DFT results

hexagonal lead(II) selenide (PbSe) (P6_3mc)
functional: HSE
remark: doubtful: it includes the strain energy of another functional's geometry
formation energy per atom: -0.40 eV/atom
experiment: PbSe (Fm-3m): formation enthalpy -102.9 kJ/mol (298 K)

rhombohedral KLi6BiO6 (R-3m)
functional: AM05
formation energy per atom: -1.76 eV/atom

orthorhombic MgSn2S2Se (Immm)
functional: SevenNet-l3i5 (machine-learned potential)
formation energy per atom: -0.69 eV/atom

LaNiCuZn (R3m)
functional: PET-OMat-S (machine-learned potential)
formation energy per atom: -0.31 eV/atom

orthorhombic bismuth metasilicate (Cmc2_1)
functional: MACE-MPA-0 (machine-learned potential)
formation energy per atom: -2.02 eV/atom

monoclinic Ba2ZnO2Cl2 (C2/m)
functional: TPSS
remark: doubtful: it includes the strain energy of another functional's geometry
formation energy per atom: -2.32 eV/atom

tetradymite Bi2Te2S
functional: vdW-DF2
formation energy per atom: -0.32 eV/atom

tetragonal ordered In0.2Al0.8Sb (I-4m2)
functional: r²SCAN+D3(BJ)
formation energy per atom: -0.22 eV/atom

trigonal HgB2C8As8 (P-3m1)
functional: HSE06+D3(BJ)
formation energy per atom: 1.50 eV/atom

monoclinic SnPt2S2Te4 (C2/m)
functional: rMS-RPBEl
remark: doubtful: it includes the strain energy of another functional's geometry
formation energy per atom: -0.33 eV/atom

CaMg2Ag4 (I4/mmm)
functional: r²SCAN+rVV10
formation energy per atom: -0.21 eV/atom

Sr3CaS4 (Pm-3m)
functional: RPA@r²SCAN
formation energy per atom: -2.53 eV/atom